Simulation summary

Q: What does DFT-r2SCAN give for an O atom (bonded to 1 In and 3 Zn; 3.64 Å from the defect) at an O vacancy holding one H (charge +1; as H on metal; the missing O was bonded to 1 In and 3 Zn; nearest metals Zn at 1.9 Å, Zn at 1.9 Å, In at 2.4 Å, Zn at 2.8 Å and In at 3.0 Å) in amorphous In-Zn-O with In:Zn = 1:2 (remark: not checked against measurements; a learned potential made the glass; includes a lasting rearrangement of the glass; without the cell's charged background, about 0.2 eV higher per unit of positive charge; with the core hole its sign may differ)?
A: The initial-state O 1s binding energy relative to the average for oxygen in the defect-free film is 0.18 eV and the O 1s binding energy shift in the initial-state approximation, relative to the same atom without the defect is -0.04 eV.

Task: estimate the DFT-r2SCAN result for an O atom (bonded to 4 In; 2.83 Å from the defect) at interstitial H (charge -1; as H on metal; nearest metals In at 1.9 Å, In at 2.0 Å, Ga at 2.7 Å, In at 3.2 Å and In at 3.2 Å) in amorphous In-Ga oxide (In:Ga = 3:1) (remark: not checked against measurements; a learned potential made the glass; usually not the lowest form at this charge; includes a lasting rearrangement of the glass; without the cell's charged background, about 0.2 eV higher per unit of positive charge; with the core hole its sign may differ).
Answer: initial-state O 1s binding energy relative to the average for oxygen in the defect-free film 0.40 eV and O 1s binding energy shift in the initial-state approximation, relative to the same atom without the defect 0.03 eV

Task: estimate the DFT-r2SCAN result for an O atom (bonded to 1 Ga and 2 Zn; 3.06 Å from the defect) at an O vacancy (charge +2; the missing O was bonded to 1 Ga and 3 Zn; nearest metals Zn at 2.0 Å, Zn at 2.4 Å, Zn at 2.6 Å, Ga at 2.6 Å and Zn at 3.0 Å) in amorphous Ga-Zn-O with Ga:Zn = 1:5 (remark: not checked against measurements; a learned potential made the glass; without the cell's charged background, about 0.2 eV higher per unit of positive charge; with the core hole its sign may differ).
Answer: initial-state O 1s binding energy relative to the average for oxygen in the defect-free film -0.47 eV and O 1s binding energy shift in the initial-state approximation, relative to the same atom without the defect 0.07 eV

Task: estimate the DFT-r2SCAN result for an O atom (bonded to 1 In, 1 Ga and 2 Zn; 2.92 Å from the defect) at an O vacancy (charge 0; the missing O was bonded to 3 In and 1 Zn; nearest metals In at 1.8 Å, Zn at 2.1 Å, In at 2.3 Å, In at 2.3 Å and Ga at 3.3 Å) in amorphous indium gallium zinc oxide with an atomic ratio of In:Ga:Zn = 2:1:1 (remark: not checked against measurements; a learned potential made the glass; with the core hole its sign may differ).
Answer: initial-state O 1s binding energy relative to the average for oxygen in the defect-free film 0.23 eV and O 1s binding energy shift in the initial-state approximation, relative to the same atom without the defect 0.20 eV

Q: What does DFT-r2SCAN give for an O atom (neighbours Ga at 1.91 Å (which has 4 O), Zn at 2.10 Å (4 O), Zn at 2.17 Å (4 O), In at 2.26 Å (5 O); 2.95 Å from the defect) at interstitial H (charge -1; as H on metal; nearest metals Zn at 1.7 Å, Zn at 1.8 Å, Zn at 1.9 Å, Ga at 3.5 Å and In at 3.5 Å) in amorphous indium gallium zinc oxide with an atomic ratio of In:Ga:Zn = 2:1:3 (remark: not checked against measurements; a learned potential made the glass; usually not the lowest form at this charge; includes a lasting rearrangement of the glass; without the cell's charged background, about 0.2 eV higher per unit of positive charge; with the core hole its sign may differ)?
A: The initial-state O 1s binding energy relative to the average for oxygen in the defect-free film is 0.66 eV and the O 1s binding energy shift in the initial-state approximation, relative to the same atom without the defect is 0.70 eV.

Task: estimate the DFT-r2SCAN result for an O atom (bonded to 3 In and 1 Ga; 2.98 Å from the defect) at interstitial H (charge -1; as a hydroxyl; nearest metals In at 2.5 Å, In at 2.5 Å, Zn at 2.5 Å, In at 2.8 Å and In at 3.0 Å) in amorphous indium gallium zinc oxide with an atomic ratio of In:Ga:Zn = 4:1:1 (remark: not checked against measurements; a learned potential made the glass; metals trap two of the electrons, and in HSE06 such forms are almost never as stable as charge +1; includes a lasting rearrangement of the glass; without the cell's charged background, about 0.2 eV higher per unit of positive charge; with the core hole its sign may differ).
Answer: initial-state O 1s binding energy relative to the average for oxygen in the defect-free film -0.24 eV and O 1s binding energy shift in the initial-state approximation, relative to the same atom without the defect 0.10 eV

Task: estimate the DFT-r2SCAN result for an O atom (bonded to 1 In, 1 Ga and 1 Zn; 2.53 Å from the defect) at interstitial H (charge -1; as H on metal; nearest metals In at 1.9 Å, In at 1.9 Å, Ga at 3.2 Å, Ga at 3.3 Å and Ga at 3.3 Å) in amorphous In-Ga-Zn oxide (In:Ga:Zn = 3:1:1) (remark: not checked against measurements; a learned potential made the glass; usually not the lowest form at this charge; without the cell's charged background, about 0.2 eV higher per unit of positive charge; with the core hole its sign may differ).
Answer: initial-state O 1s binding energy relative to the average for oxygen in the defect-free film -0.26 eV and O 1s binding energy shift in the initial-state approximation, relative to the same atom without the defect -0.28 eV

Q: What does DFT-r2SCAN give for an O atom (bonded to 2 In, 1 Ga and 1 Zn; to 1 In, 1 Ga and 1 Zn without the defect; 3.95 Å from the defect) at an O vacancy (charge +2; the missing O was bonded to 2 In and 1 Ga; nearest metals Ga at 2.3 Å, In at 2.5 Å, Zn at 2.6 Å, In at 2.9 Å and Zn at 3.2 Å) in non-crystalline InGaZnO4 formed by cooling at 3 kelvin per picosecond (remark: not checked against measurements; a learned potential made the glass; includes a lasting rearrangement of the glass; without the cell's charged background, about 0.2 eV higher per unit of positive charge; with the core hole its sign may differ)?
A: The initial-state O 1s binding energy relative to the average for oxygen in the defect-free film is 0.18 eV and the O 1s binding energy shift in the initial-state approximation, relative to the same atom without the defect is 0.36 eV.

Task: estimate the DFT-r2SCAN result for an O atom (bonded to 2 In and 1 Zn; 2.45 Å from the defect) at an O vacancy with one H 2.2 Å away (charge -1; as H on metal; the missing O was bonded to 3 In and 1 Ga; the metals nearest to the vacant site are Ga at 1.6 Å, In at 2.2 Å, In at 2.5 Å, In at 2.5 Å and Ga at 3.4 Å) in amorphous indium gallium zinc oxide with an atomic ratio of In:Ga:Zn = 2:1:2 (remark: not checked against measurements; a learned potential made the glass; it may ionize in a larger cell; metals trap two of the electrons, and in HSE06 such forms are almost never as stable as charge +1; without the cell's charged background, about 0.2 eV higher per unit of positive charge; with the core hole its sign may differ).
Answer: initial-state O 1s binding energy relative to the average for oxygen in the defect-free film -0.85 eV and O 1s binding energy shift in the initial-state approximation, relative to the same atom without the defect -0.21 eV

Q: What does DFT-r2SCAN give for an O atom (bonded to 1 In and 3 Zn; 3.54 Å from the defect) at interstitial H (charge +1; as a hydroxyl; nearest metals Zn at 2.3 Å, In at 2.5 Å, In at 2.5 Å, In at 2.7 Å and In at 2.8 Å) in amorphous In-Zn-O with In:Zn = 1:3 (remark: not checked against measurements; a learned potential made the glass; without the cell's charged background, about 0.2 eV higher per unit of positive charge; with the core hole its sign may differ)?
A: The initial-state O 1s binding energy relative to the average for oxygen in the defect-free film is 0.19 eV and the O 1s binding energy shift in the initial-state approximation, relative to the same atom without the defect is 0.10 eV.

Q: What does DFT-r2SCAN give for an O atom (bonded to 4 Zn; 2.92 Å from the defect) at an O vacancy holding one H (charge -1; as H on metal; the missing O was bonded to 1 Ga and 3 Zn; nearest metals Zn at 1.7 Å, Ga at 1.9 Å, Zn at 1.9 Å, Zn at 2.0 Å and Zn at 3.5 Å) in amorphous Ga-Zn-O with Ga:Zn = 1:2 (remark: not checked against measurements; a learned potential made the glass; it may ionize in a larger cell; metals trap two of the electrons, and in HSE06 such forms are almost never as stable as charge +1; without the cell's charged background, about 0.2 eV higher per unit of positive charge; with the core hole its sign may differ)?
A: The initial-state O 1s binding energy relative to the average for oxygen in the defect-free film is -0.16 eV and the O 1s binding energy shift in the initial-state approximation, relative to the same atom without the defect is -0.10 eV.

Task: estimate the DFT-r2SCAN result for an O atom (bonded to 3 In; 3.11 Å from the defect) at an O vacancy holding one H (charge +1; as H on metal; the missing O was bonded to 3 In and 1 Zn; nearest metals In at 2.1 Å, In at 2.2 Å, In at 2.5 Å, Zn at 2.7 Å and In at 3.6 Å) in amorphous In-Zn-O with In:Zn = 2:1 (remark: not checked against measurements; a learned potential made the glass; includes a lasting rearrangement of the glass; without the cell's charged background, about 0.2 eV higher per unit of positive charge; with the core hole its sign may differ).
Answer: initial-state O 1s binding energy relative to the average for oxygen in the defect-free film -0.17 eV and O 1s binding energy shift in the initial-state approximation, relative to the same atom without the defect -0.04 eV